* cubic Ni4CrSc (space group F-43m): r2SCAN meta-GGA R(450 nm) 51 %, R(550 nm) 60 %, R(633 nm) 62 %, R(650 nm) 64 %
* C18H17FN2O (space group P-1): HSE06 hybrid DFT calculated smallest valence-to-conduction band separation at the same k-point 3.50 eV, calculated E_g (with SOC) 3.50 eV
* Heusler InTiCu2: r2SCAN meta-GGA ħω_p 4.53 eV, √⟨v_F²⟩ 5.14 ×10⁵ m/s, ρ_0 × λ 12.4 ×10⁻¹⁶ Ω m²
* tetragonal NpFr4F10 (space group I4/m): r²SCAN+U formation energy per atom -3.03 eV atom⁻¹
* monoclinic Rh2PbK2O6 (space group C2/m): r²SCAN shifted to the HSE06 gap calculated absorption onset relative to the band gap 0.39 eV, direct absorption onset at α = 10 μm⁻¹ 2.80 eV, direct-transition absorption coefficient α(589 nm) 0.00 per μm, limiting efficiency of a 0.5-micrometre-thick solar cell based on the direct absorption spectrum 6.6 %
* monoclinic CH4EuNaO7P2 (space group P21/c): r²SCAN+rVV10 mean net atomic charge of Na from Bader analysis 0.90 e, mean net atomic charge of Eu from Bader analysis 2.23 e, mean net atomic charge of H from Bader analysis 0.35 e, mean net atomic charge of C from Bader analysis -1.37 e, mean net atomic charge of P from Bader analysis 3.68 e, mean net atomic charge of O from Bader analysis -1.50 e
* hexagonal Rh6HfGe4 (space group P-6m2): r2SCAN meta-GGA unscreened Drude ħω_p 3.11 eV, minimum unscreened ħω_p over polarizations 2.79 eV, ħω of the lowest plasmon 20.62 eV, solar absorptance at zero transmittance 45 %, luminous transmittance of a 10 nm thick film 22 %, energy width ΔE of the hyperbolic window 0.00 eV
* rhombohedral GaBiF6 (space group R-3): r2SCAN meta-GGA mean net atomic charge of Bi from Bader analysis 2.33 e, mean net atomic charge of Ga from Bader analysis 2.22 e, mean net atomic charge of F from Bader analysis -0.76 e
* rhombohedral CuFeLi3H6 (space group R-3m): r²SCAN shifted to the HSE06 gap direct absorption onset at α = 1 μm⁻¹ 3.53 eV, calculated absorption onset relative to the band gap 0.24 eV, direct absorption onset at α = 10 μm⁻¹ 3.55 eV, direct-transition absorption coefficient α(589 nm) 0.00 per μm, limiting efficiency of a 0.5-micrometre-thick solar cell based on the direct absorption spectrum 1.1 %
* rhombohedral RaCs4Cl6 (space group R-3c): r²SCAN+rVV10 distance between the nearest radium and chlorine atoms 3.09 Å, distance between the nearest cesium and chlorine atoms 3.46 Å
* tetragonal RhHf2Si2 (space group P4/mbm): r2SCAN meta-GGA NN Si–Si separation 2.40 Å, distance between the nearest rhodium and silicon atoms 2.43 Å, distance between the nearest hafnium and silicon atoms 2.69 Å
* trigonal Ti4Sb2AsP (space group P-3m1): r2SCAN meta-GGA unscreened Drude ħω_p 2.14 eV, minimum unscreened ħω_p over polarizations 1.79 eV, ħω of the lowest plasmon 18.67 eV, solar absorptance at zero transmittance 48 %, luminous transmittance of a 10 nm thick film 27 %, energy width ΔE of the hyperbolic window 0.00 eV